## cubic Rh7 Si6 Ti4 (Im$\bar{3}$m)
r2SCAN results
nearest neighbours (Rh–Si): 2.43 Å
nearest neighbours (Ti–Rh): 2.77 Å